With HSE06 ΔSCF on r2SCAN+rVV10 geometries, we obtain for a surface Hf atom (bonded to 4 O and 2 F, and to F of the adsorbate; 1.0 Å below the adsorbate-free surface's top heavy atom) beside reacted ClF3 (split into ClF2 (on O) and F (on Hf)) on fluorinated monoclinic HfO2(001) with 7.6 × 10¹⁴ bridging F atoms/cm² (adsorbed at an areal density of 0.95/nm²) (remark: its lab check passed, but had no case like this; one of several forms of this termination; the surface is metastable, as it has a lower form; its calibration, in a metal, may not carry over; other products may be lower; less sure for a transition metal in a compound) a BE(Hf 4f7/2) relative to E_vac of the surface prior to adsorption (single-line experimental calibration) of 23.00 eV.